A neutral Ge vacancy (14-fold site) in W2Ge3 [I4/mmm] (25-atom cell) was studied in PW91, where its D(E) averaged from about 0.4 eV below to about 0.4 eV above EF equals 0.579 states/eV per atom. Within rev-vdW-DF2, trigonal Al2 Ge2 La1 [No. 164] is found to have a D(E) averaged from about 0.4 eV below to about 0.4 eV above EF of 0.337 states/eV per atom. trigonal Ge5 Si2 Sn1 [No. 156] was studied in SCAN, where its D(E) averaged from about 0.4 eV below to about 0.4 eV above EF equals 0.078 states/eV per atom. cubic Nb3 Ta1 [No. 225] was studied in WC, where its D(E) averaged from about 0.4 eV below to about 0.4 eV above EF equals 1.394 states/eV per atom.